At the BEEF-vdW level, Ge₅Si₄C [Imm2] (at 2.5 GPa) shows a density of electronic states g(E) within roughly 0.2 eV on either side of the Fermi level of 0.048 states/eV per atom.
According to LAK, MoTa₅ [Cmmm] has a density of electronic states g(E) within roughly 0.2 eV on either side of the Fermi level of 1.014 states/eV per atom.
At the HSE level, Ni₃PtBa₂ [R3̄m] (-1% uniaxial strain along [0001]) shows a density of electronic states g(E) within roughly 0.2 eV on either side of the Fermi level of 0.127 states/eV per atom, an E(ε) − E(0) of 0.502 meV/atom and a uniaxial stress σ (positive in tension) of -0.876 GPa.
At the GGA-PBEsol level, Y2AsSb [P4/mmm] shows a density of electronic states g(E) within roughly 0.2 eV on either side of the Fermi level of 0.118 states/eV per atom.
According to GGA-PBEsol, Hf4CuAl [P4/mmm] has a density of electronic states g(E) within roughly 0.2 eV on either side of the Fermi level of 0.831 states/eV per atom.
At the HSE level, FeMn₅ [Cm] (+1.6% biaxial strain in the (100) plane) (remark: doubtful: the cells may differ in a second way, such as a distortion that only some of them made, so their differences needn't come from the stated change) shows a density of electronic states g(E) within roughly 0.2 eV on either side of the Fermi level of 0.494 states/eV per atom, an E(ε) − E(0) of 5.966 meV/atom and an avg. in-plane stress (+ = tension) of 4.343 GPa.
According to r²SCAN, Cu₃BeS₄ [P4̄3m] has a density of electronic states g(E) within roughly 0.2 eV on either side of the Fermi level of 0.536 states/eV per atom, a G_Hill of 33.22 GPa, a Young's modulus (Voigt–Reuss–Hill average) of 89.03 GPa, an elastic modulus C11 of 124.4 GPa, an elastic modulus C12 of 76.82 GPa and an elastic modulus C44 of 41.56 GPa.
According to revTPSS, Mo₂WTaC₄ [P3m1] (-1% biaxial strain in the (0001) plane) has a density of electronic states g(E) within roughly 0.2 eV on either side of the Fermi level of 0.344 states/eV per atom.
At the WC level, Pr2O2Se [P-3m1] shows a density of electronic states g(E) within roughly 0.2 eV on either side of the Fermi level of 3.375 states/eV per atom, a spin polarization P close to the Fermi level of 100 % and a maximum local spin moment of 1.908 μ_B.
According to HSE, merenskyite (PdTe₂) (+3% biaxial strain in the (10-10) plane, other dimensions held) has a density of electronic states g(E) within roughly 0.2 eV on either side of the Fermi level of 0.364 states/eV per atom, a ⟨vF⟩ of 6.271 10⁵ m/s, an E(ε) − E(0) of 16.43 meV/atom and an avg. in-plane stress (+ = tension) of 3.230 GPa.
According to HSE, CuZn₇ [Fmmm] (-4.5% biaxial strain in the (010) plane, other dimensions held) (remark: doubtful: the k-mesh, or the interpolation on it, may be too coarse) has a density of electronic states g(E) within roughly 0.2 eV on either side of the Fermi level of 0.244 states/eV per atom.
At the HSE level, ZnAuPt₂Ba₄ [P6̄m2] (+0.8% biaxial strain in the (11-20) plane) shows a density of electronic states g(E) within roughly 0.2 eV on either side of the Fermi level of 0.554 states/eV per atom.